Task: estimate the rev-vdW-DF2//r²SCAN+rVV10 result for the reaction [C5H9O2]* + HfCp(NMe2)3 → NMe2* + [C5H9O2]Hf(C5H5)(NMe2)2* (HfCp(NMe2)3 = (cyclopentadienyl)tris(dimethylamido)hafnium) at a full inhibitor layer of pivalic acid (bound by tBuCOOH → C5H9O2* + ½ H2; 3.4 per nm²), less one molecule per cell, on bare (111) face of copper (1.48 nm² supercell) (remark: not checked against measurements; a lower path may exist).
Answer: TS energy relative to separated reactants 0.87 eV and barrier height measured from the adsorbed state 1.80 eV

Task: estimate the HSE06-D3(BJ)//r²SCAN+rVV10 result for the reaction O-[C4H12NSi]* + MoCp2H2 → O-MoH(C5H5)2* + [C4H12NSi]H (MoCp2H2 = bis(cyclopentadienyl)dihydridomolybdenum) at a full inhibitor layer of bis(dimethylamino)dimethylsilane (bound by SiMe2(NMe2)2 + H* → SiC4H12N* + C2H7N; 2.1 per nm²) on amorphous SiO₂ with 4.1 OH/nm² (1.45 nm² supercell) (remark: not checked against measurements; from a constrained structure, not a true saddle; one patch of a glass that a learned potential made; the slab has a lower form).
Answer: TS energy relative to separated reactants 3.29 eV and barrier height measured from the adsorbed state 4.17 eV

Task: estimate the optB88-vdW//r²SCAN+rVV10 result for the reaction [C2H3O2]* + MoO2Cl2 → Cl* + [C2H3O2]MoO2Cl* at a full inhibitor layer of acetic acid (bound by AcOH → C2H3O2* + ½ H2; 5.6 per nm²) on clean (100) surface of TiN (1.78 nm² supercell) (remark: not checked against measurements; from a constrained structure, not a true saddle).
Answer: TS energy relative to separated reactants 0.29 eV

Q: What does r²SCAN+rVV10 give for the reaction O-H* + Hf(NMe2)4 → O-Hf(NMe2)3* + HNMe2 (Hf(NMe2)4 = tetrakis(dimethylamido)hafnium) at a full inhibitor layer of bis(dimethylamino)dimethylsilane (bound by SiMe2(NMe2)2 + H* → SiC4H12N* + C2H7N; 1.8 per nm²), less one molecule per cell, on amorphous Al2O3 with 7.2 OH per nm² (1.11 nm² cell) (remark: not checked against measurements; one patch of a glass that a learned potential made; the slab has a lower form)?
A: The TS energy relative to separated reactants is -1.55 eV.

Task: estimate the rev-vdW-DF2//r²SCAN+rVV10 result for the reaction [C5H7O2]* + Hf(MeCp)2Me(OMe) → Me* + [C5H7O2]Hf(MeCp)2(OMe)* (Hf(MeCp)2Me(OMe) = methoxo(methyl)bis(methylcyclopentadienyl)hafnium) at a full inhibitor layer of acetylacetone (enol) (bound by Hacac + OH* → C5H7O2* + H2O; 3.3 per nm²), less one molecule per cell, on amorphous HfO₂ with 6.7 OH/nm² (1.19 nm² supercell) (remark: not checked against measurements; one patch of a glass that a learned potential made).
Answer: TS energy relative to separated reactants 1.71 eV and barrier height measured from the adsorbed state 2.46 eV

Task: estimate the optB88-vdW//r²SCAN+rVV10 result for the reaction Hf(NMe2)4 → C8H23HfN4* + H* (by C-H scission; Hf(NMe2)4 = tetrakis(dimethylamido)hafnium) at a full inhibitor layer of hexamethyldisilazane (bound by SiMe3(NHSiMe3) → Si2C6H18N* + ½ H2; 1.9 per nm²), less one molecule per cell, on bare (0001) face of ruthenium (1.57 nm² supercell) (remark: not checked against measurements; other bonds change too).
Answer: TS energy relative to separated reactants -1.32 eV, inhibitor-induced shift in transition-state energy (inhibited minus uninhibited surface, each at its best site) 1.41 eV and reaction energy from the separated reactants to the adsorbed products -2.13 eV

Q: What does rev-vdW-DF2 on r²SCAN+rVV10 geometries give for the reaction Si-N + CH3OH → Si-OCH3 + H-N of one molecule with one Si-N bond in hydrogenated amorphous silicon carbonitride (SiCN:H) with 39% H (modelled as Si36N22C28H54) (mean over 3 typical bonds) (remark: barely checked against measurements; the glass is a bond-switching model; probably about 0.2 eV too low, to judge by coupled cluster on molecules; at some sites the attacked bond doesn't fully break)?
A: The transition state energy ETS (referenced to the free gas and pristine glass) is 1.79 eV and the barrier to reaction from the molecule's energetically most favourable state beside the bond is 2.30 eV.

Q: What does r²SCAN+rVV10 give for the reaction Si-O + HBr → Si-Br + H-O of one molecule with one Si-O bond in organosilicate glass (SiCOH) with CH2 as a quarter of its bridges (modelled as Si32C16O48H32) (at one 1.62 Å bond picked as typical, with the attacked Si bonded to 4 O, and the leaving O to 2 Si at an angle of 136° to the bond) (remark: barely checked against measurements; the glass is a bond-switching model; probably about 0.2 eV too low, to judge by coupled cluster on molecules; the attacked bond doesn't fully break)?
A: The transition state energy ETS (referenced to the free gas and pristine glass) is 1.40 eV and the barrier to reaction from the molecule's energetically most favourable state beside the bond is 1.07 eV.

Q: What does optB88-vdW//r²SCAN+rVV10 give for the reaction Mo(CO)6 → MoC6O6(NH2)* (in which the surface's Si-N bond parts, with what it took from the surface in brackets) at a full inhibitor layer of butylamine (bound by BuNH2 → C4H11N*; 1.7 per nm²) on amorphous Si₃N₄ surface with 4.3 NH₂ nm⁻² and 4.3 NH nm⁻² (1.16 nm² supercell) (remark: not checked against measurements; its edge-sharing tetrahedra may be unusually reactive; one patch of a glass that a learned potential made; the slab has a lower form)?
A: The TS energy relative to separated reactants is 0.42 eV, the barrier height measured from the adsorbed state is 1.20 eV, the inhibitor-induced shift in transition-state energy (inhibited minus uninhibited surface, each at its best site) is -0.48 eV and the reaction energy from the separated reactants to the adsorbed products is -0.75 eV.

Q: What does r²SCAN on r²SCAN+rVV10 geometries give for the reaction Si-N + HBr → Si-Br + H-N of one molecule with one Si-N bond in vitreous Si₂N₂O (one 1.73 Å bond picked for low TS energy and forming Si–N–Si angles of 93° and 156°, with 1 O and 3 N on the attacked Si and 3 Si on the leaving N) (remark: barely checked against measurements; a learned potential made the glass; probably about 0.2 eV too low, to judge by coupled cluster on molecules; the highest of 2 saddles; the attacked bond doesn't fully break; a higher saddle may lie on the way)?
A: The transition state energy ETS (referenced to the free gas and pristine glass) is 1.54 eV and the barrier to reaction from the molecule's energetically most favourable state beside the bond is 0.49 eV.

Task: estimate the r²SCAN+rVV10 result for the reaction Si-CH3 + H2 → Si-H + CH4 of one molecule with one Si-CH3 bond in amorphous organosilicate dielectric (SiCOH) averaging 0.67 methyl groups per silicon atom (simulated as Si₂₇C₁₈O₄₅H₅₄) (minimum encountered when sampling such bonds) (remark: barely checked against measurements; the glass is a bond-switching model; probably about 0.2 eV too low, to judge by coupled cluster on molecules).
Answer: transition state energy ETS (referenced to the free gas and pristine glass) 2.80 eV

Q: What does r²SCAN+rVV10 give for the reaction SiH2(g) + H* → SiH3* (insertion in a surface bond) at a surface Si atom at a step's edge on vicinal 4H-SiC(000-1) surface with bilayer steps and H termination (2.62 nm² surface cell) (remark: not checked against measurements; a structure isn't fully relaxed)?
A: The transition state energy with respect to the isolated reactants is -0.99 eV.

Q: What does rev-vdW-DF2 on r²SCAN+rVV10 geometries give for the reaction Si-O + H2 → Si-H + H-O of one molecule with one Si-O bond in fluorine-doped silicate glass (SiOF) with 7 at% F (Si₃₆F₈O₆₈ supercell) (for a single 1.62 Å bond selected for its low transition-state energy, attacked Si coordinated by 1 F and 3 O, leaving O by 2 Si, Si–O–Si angle 135°) (remark: barely checked against measurements; the glass is a bond-switching model; probably about 0.2 eV too low, to judge by coupled cluster on molecules)?
A: The transition state energy ETS (referenced to the free gas and pristine glass) is 2.25 eV and the barrier to reaction from the molecule's energetically most favourable state beside the bond is 2.37 eV.

Q: What does optB88-vdW//r²SCAN+rVV10 give for the reaction Mo(cht)(CO)3 → C10H7MoO3* + H* (by C-H scission; Mo(cht)(CO)3 = tricarbonyl(cycloheptatriene)molybdenum) at a full inhibitor layer of (dimethylamino)trimethylsilane (bound by SiMe3(NMe2) → SiC5H14N* + ½ H2; 2.0 per nm²), less one molecule per cell, on bare (110) face of tungsten (1.48 nm² supercell) (remark: not checked against measurements; an unconfirmed saddle; other bonds change too)?
A: The TS energy relative to separated reactants is -4.21 eV, the barrier height measured from the adsorbed state is 0.88 eV and the inhibitor-induced shift in transition-state energy (inhibited minus uninhibited surface, each at its best site) is 0.50 eV.

Q: What does optB88-vdW//r²SCAN+rVV10 give for the reaction Si-H* + Hf(MeCp)2Me2 → Si-Hf(MeCp)2Me* + CH4 (Hf(MeCp)2Me2 = dimethylbis(methylcyclopentadienyl)hafnium) on Si(100)-(2×1), with one H on each dimer atom (1.18 nm² cell) (remark: r2SCAN+rVV10 missed its lab check on barriers)?
A: The TS energy relative to separated reactants is 0.25 eV.

Task: estimate the r²SCAN+rVV10 result for the reaction Al-O + H2O → Al-OH + H-O of one molecule with one Al-O bond in vitreous Al₂SiO₅ (one typical site: 1.87 Å bond, attacked Al with 5 O neighbors, leaving O with 4 Al neighbors, angles to the bond 84°, 123° and 138°) (remark: barely checked against measurements; a learned potential made the glass; probably about 0.2 eV too low, to judge by coupled cluster on molecules; the search is unsure in glasses with a metal; the highest of 2 saddles).
Answer: transition state energy ETS (referenced to the free gas and pristine glass) 1.66 eV